{"formula": "Cs2CdSi", "sg": "Cmcm", "xc": "PET-OMat-S (machine-learned potential)", "remark": "without LO-TO splitting", "highest-frequency Γ mode without LO–TO splitting [cm^-1]": 273}
{"formula": "Ba5Mg", "sg": "C2/m", "xc": "DFT (PBEsol)", "remark": "without LO-TO splitting", "highest-frequency Γ mode without LO–TO splitting [cm^-1]": 158}
{"formula": "HfFeMg4", "sg": "F-43m", "xc": "SevenNet-l3i5 (machine-learned potential)", "remark": "not the ground state; without LO-TO splitting", "highest-frequency Γ mode without LO–TO splitting [cm^-1]": 481}
{"formula": "AgSc3As2Te2", "sg": "P-4m2", "xc": "PET-MAD-S 1.6 (machine-learned potential)", "remark": "without LO-TO splitting", "highest-frequency Γ mode without LO–TO splitting [cm^-1]": 283}
{"formula": "Ga4AlAsBi4", "sg": "Imm2", "xc": "PET-OMat-S (machine-learned potential)", "remark": "without LO-TO splitting", "highest-frequency Γ mode without LO–TO splitting [cm^-1]": 290}
{"formula": "LaOsAl4", "sg": "Pmma", "xc": "PET-OMat-S (machine-learned potential)", "remark": "without LO-TO splitting", "highest-frequency Γ mode without LO–TO splitting [cm^-1]": 469}
{"formula": "La2GaTe", "sg": "P4/mmm", "xc": "DFT (PBEsol)", "remark": "without LO-TO splitting", "highest-frequency Γ mode without LO–TO splitting [cm^-1]": 164}
{"formula": "NbCr8", "sg": "I4/mmm", "xc": "PET-OMat-S (machine-learned potential)", "remark": "without LO-TO splitting", "highest-frequency Γ mode without LO–TO splitting [cm^-1]": 344}
{"formula": "BaAu2SiSe4", "sg": "I222", "xc": "MACE-MPA-0 (machine-learned potential)", "remark": "without LO-TO splitting", "highest-frequency Γ mode without LO–TO splitting [cm^-1]": 347}
{"formula": "TiV2NbO8", "sg": "C222", "xc": "SevenNet-l3i5 (machine-learned potential)", "remark": "without LO-TO splitting", "highest-frequency Γ mode without LO–TO splitting [cm^-1]": 759}
{"formula": "La4YZr3Bi2Sb2", "sg": "C2", "xc": "PET-OMat-S (machine-learned potential)", "remark": "without LO-TO splitting", "highest-frequency Γ mode without LO–TO splitting [cm^-1]": 187}
{"formula": "IrCo6Pt", "sg": "P-6m2", "xc": "DFT-LDA", "remark": "without LO-TO splitting", "highest-frequency Γ mode without LO–TO splitting [cm^-1]": 295}
{"formula": "Ca2AgGe2", "sg": "C2/m", "xc": "MACE-MPA-0 (machine-learned potential)", "remark": "without LO-TO splitting", "highest-frequency Γ mode without LO–TO splitting [cm^-1]": 210}
{"formula": "Li2BeSi", "sg": "F-43m", "xc": "PET-OMAD-S (machine-learned potential)", "remark": "without LO-TO splitting", "highest-frequency Γ mode without LO–TO splitting [cm^-1]": 475}
{"formula": "C11H6ClO3P", "sg": "P-1", "xc": "PET-MAD-S 1.6+D3(BJ) (machine-learned potential)", "remark": "without LO-TO splitting", "highest-frequency Γ mode without LO–TO splitting [cm^-1]": 3251}
{"formula": "TaNbMo2", "sg": "Pmmm", "xc": "DFT (PBEsol)", "remark": "without LO-TO splitting", "highest-frequency Γ mode without LO–TO splitting [cm^-1]": 258}